isolated neutral Ne–Ge atom pair, lowest-energy electronic solution found, interaction potential in units of the bare nucleus–nucleus Coulomb energy by scalar-relativistic r2SCAN (remark: not checked against measurements) -> screening function Φ(R = 0.45 Å) 0.0855, screening function Φ(R = 0.5 Å) 0.0699, screening function Φ(R = 0.6 Å) 0.0485, screening function Φ(R = 0.7 Å) 0.0348, screening function Φ(R = 0.8 Å) 0.0239, screening function Φ(R = 0.9 Å) 0.0160
isolated neutral Al–Sn atom pair, lowest-energy electronic solution found, interaction potential in units of the bare nucleus–nucleus Coulomb energy by scalar-relativistic r2SCAN (remark: not checked against measurements; the basis may hold a barely bound electron too tightly) -> screening function Φ(R = 0.4 Å) 0.0989